We ran r2SCAN+rVV10 on HgSiN2 (Pna21) (at 2.5 GPa) (remark: doubtful: it includes the strain energy of another functional's geometry) and found that its enthalpy difference with respect to the I-42d structure is 6.56 meV atom⁻¹.